DFT results

Task: estimate the r2SCAN+rVV10 result for the reaction Te(C2H5)2(g) → TeC2H5* + C2H5* (dissociative adsorption) at the two atoms of one dimer (bare As and bare As) on clean GaAs(001)-c(4×4)β (the dimer is the middle one of its block, 1.28 nm² cell).
Answer: new Te-As bond length in the product 2.66 angstrom and new C-As bond length in the product 1.98 angstrom